harmonic transition-state theory on RPBE//rev-vdW-DF2 predicts that the reaction MoH2Cp2* + H* → MoH2(Cp)* + CpH* on Mo(110) (remark: an adsorbate's ring lies on the surface, and has nearly left its metal; the saddle is only one stage's, and another may be higher; the barrier may be far too high, as the path may not begin at the reactant's lowest pose; DFT didn't follow the whole path) has a log10 of the forward rate constant in s⁻¹ (200 °C, per site at unit coverages) of 2.7, a log10 of the forward rate constant in s⁻¹ (300 °C, per site at unit coverages) of 4.5 and a log10 of the forward rate constant in s⁻¹ (400 °C, per site at unit coverages) of 5.8.
harmonic transition-state theory on r²SCAN+rVV10//rev-vdW-DF2 predicts that the reaction SiH$_3$Cl* → SiH$_2$Cl* + H* on Si-terminated tetragonal MoSi$_2$(112) precovered with 1.8 C$_6$H$_6$ per nm² (slab area 1.65 × 10⁻¹⁴ cm² per cell) (remark: the same calculation in rev-vdW-DF2 missed its lab check on clean surfaces' barriers; DFT didn't follow the whole path) has a log10 of the forward rate constant in s⁻¹ (200 °C) of 8.1, a log10 of the forward rate constant in s⁻¹ (300 °C) of 8.7, a log10 of the forward rate constant in s⁻¹ (400 °C) of 9.1 and a log10 of the reaction probability per collision from the gas (300 °C, if the layer doesn't block it) of -2.8.
harmonic transition-state theory on r²SCAN+rVV10//rev-vdW-DF2 predicts that the reaction CHCCCH* → 2 CHC* on Rh(100) (remark: the same calculation in rev-vdW-DF2 missed its lab check on barriers) has a log10 of the forward rate constant in s⁻¹ (200 °C) of 0.0, a log10 of the forward rate constant in s⁻¹ (300 °C) of 2.4, a log10 of the forward rate constant in s⁻¹ (400 °C) of 4.0, a log10 of the backward rate constant in s⁻¹ (300 °C, per site at unit coverages) of -2.0 and a log10 of the reaction probability per collision from the gas (300 °C) of 0.0.
harmonic transition-state theory on optB88-vdW//rev-vdW-DF2 gives the reaction Al(CH3CH(CH2)CH3)I* → Al(CH3CH(CH2)CH3)* + I* on Al/Cu-terminated θ-CuAl2(101) (remark: the same calculation in rev-vdW-DF2 missed its lab check on barriers) a log10 of the forward rate constant in s⁻¹ (200 °C) of 9.1, a log10 of the forward rate constant in s⁻¹ (300 °C) of 9.7, a log10 of the forward rate constant in s⁻¹ (400 °C) of 10.1 and a log10 of the backward rate constant in s⁻¹ (300 °C, per site at unit coverages) of 9.8.